crystal & case & functional & remark & result \\
\hline
amorphous SiO2 with 4.1 OH per nm² & reaction O-H* + SiMe3(OMe) → O-SiMe3* + MeOH (SiMe3(OMe) = methoxytrimethylsilane), 1.45 nm² cell, gas at 10 Pa & transition-state theory on optB88-vdW//r2SCAN+rVV10 & not checked against measurements; one patch of a glass that a learned potential made; the slab has a lower form & Arrhenius-form activation energy for release of the gaseous product from the surface at 250 °C 0.43 eV; log10 of the desorption rate constant of the gaseous product in s⁻¹ at 250 °C 11.6 \\
amorphous HfO$_2$ surface with an OH density of 6.7 nm⁻² & reaction OH* + nPrCOOH → C4H7O2* + H2O (nPrCOOH = butanoic acid), 1.19 nm² supercell, gas pressure 10 Pa & transition-state theory on r2SCAN+rVV10 & not checked against measurements; an upper limit; one patch of a glass that a learned potential made; other bonds change too; with estimated vibrations & Arrhenius-form activation energy for release of the gaseous product from the surface at 250 °C 1.14 eV; log10 of the pre-exponential factor for product desorption in s⁻¹ at 250 °C 16.3; log10 of the desorption rate constant of the gaseous product in s⁻¹ at 250 °C 5.3 \\